DFT results

## Ga$_6$InAlN$_8$ (P$\bar{4}$2m), neutral point defect $\mathrm{V_{N}}$ (next to 3 Ga and 1 In), supercell of 32 atoms
PBEsol results
mean radial shift ⟨Δr⟩ of the defect's first neighbours (negative if inward): -0.048 Å
maximum change in position of a host atom: 0.380 Å

## NbPtSSe$_3$ (P3m1), neutral point defect $\mathrm{S_{i}}$, 24-atom supercell, referenced to the pure elements
LDA results
remark: doubtful: it includes the strain energy of another functional's geometry
energy of formation: 0.55 eV